HSEsol run on Zr2Sn2S3Se5 in No. 1 finished: theoretical max. energy gap near EF = 0.934 eV, theoretical energy gap between occupied and unoccupied states = 0.934 eV
r²SCAN run on wurtzite ZnS in P63mc finished: theoretical max. energy gap near EF = 2.795 eV, theoretical energy gap between occupied and unoccupied states = 2.795 eV; vs experiment: band gap = 3.91 eV (2H, 2 K, gap at Gamma)
HSE06@PBE run on SrSnF4 in No. 166 finished: theoretical max. energy gap near EF = 4.629 eV, theoretical energy gap between occupied and unoccupied states = 4.629 eV
HSE06 run on GeSi3O8 in No. 5, Ag_Si center (site 2 of 2), substituted fraction x = 1/6 finished: theoretical max. energy gap near EF = 2.793 eV, theoretical energy gap between occupied and unoccupied states = 0.637 eV, total spin moment per cell = 1 Bohr magnetons, highest spin magnetic moment among all atomic sites = 0.315 Bohr magnetons
HSE06@PBE run on α-quartz GeO2, N_O center, doped with 16.7% nitrogen (remark: doubtful) finished: theoretical max. energy gap near EF = 2.795 eV; vs experiment: undoped GeO2 (hexagonal, quartz type, P3121): band gap = 6.6 eV
PBEsol run on InAl4As4Sb in No. 44, Si_Al center (site 2 of 4), substituted fraction x = 1/12 finished: theoretical max. energy gap near EF = 0.798 eV, theoretical energy gap between occupied and unoccupied states = 0.000 eV
r²SCAN run on GeSiO4 in No. 65, N_O center (next to 1 Ge and 2 Si), +2% equibiaxial strain parallel to (001), a {001} plane of the underlying tetragonal lattice, N doping level 12.5% (remark: doubtful) finished: theoretical max. energy gap near EF = 1.353 eV
HSE06@PBE run on ilmenite NaBiO3 in No. 148 finished: theoretical max. energy gap near EF = 2.409 eV, theoretical energy gap between occupied and unoccupied states = 2.409 eV; vs experiment: band gap = 2.6 eV
B3LYP run on HfZrS4 in P-3m1, As substituting for S (next to 3 Zr), 1 in 16 (remark: doubtful: a missing or small moment may come from starting with too little spin, or none) finished: theoretical max. energy gap near EF = 0.804 eV, theoretical energy gap between occupied and unoccupied states = 0.000 eV, total spin moment per cell = 0.000 Bohr magnetons, highest spin magnetic moment among all atomic sites = 0.000 Bohr magnetons
LAK run on SnSi5C6 in No. 146 finished: theoretical max. energy gap near EF = 3.172 eV, theoretical energy gap between occupied and unoccupied states = 3.172 eV
HSEsol run on boehmite (HAlO2) in No. 36, neutral V_Al center, 32-atom supercell finished: theoretical max. energy gap near EF = 5.469 eV, theoretical energy gap between occupied and unoccupied states = 0.000 eV, total spin moment per cell = 3 Bohr magnetons, highest spin magnetic moment among all atomic sites = 0.551 Bohr magnetons
LDA run on polar orthorhombic HfO2 in No. 29, Zr_Hf center, doped with 25% zirconium finished: theoretical max. energy gap near EF = 3.925 eV, theoretical energy gap between occupied and unoccupied states = 3.925 eV; vs experiment: undoped HfO2 (phase not stated): band gap = 5.68 eV
optB88-vdW run on WMoO6 in Pm finished: theoretical max. energy gap near EF = 1.270 eV, theoretical energy gap between occupied and unoccupied states = 1.270 eV
PBE+D3(BJ) run on Al4PAs3 in Amm2, Ge substituting for P, 1 in 8 finished: theoretical max. energy gap near EF = 1.199 eV, theoretical energy gap between occupied and unoccupied states = 0.000 eV
r²SCAN+D4 run on LiBr in No. 139, ε_biaxial = +2%, strain plane (001) finished: theoretical max. energy gap near EF = 5.711 eV, theoretical energy gap between occupied and unoccupied states = 5.711 eV; vs experiment: unstrained LiBr (rock salt, Fm-3m): band gap = 7.6 eV (mostly low-temperature values)
PBEsol run on lonsdaleite (C) in P63/mmc finished: theoretical max. energy gap near EF = 3.046 eV, theoretical energy gap between occupied and unoccupied states = 3.046 eV; vs experiment: C (diamond, Fd-3m): band gap = 5.4 eV (300 K)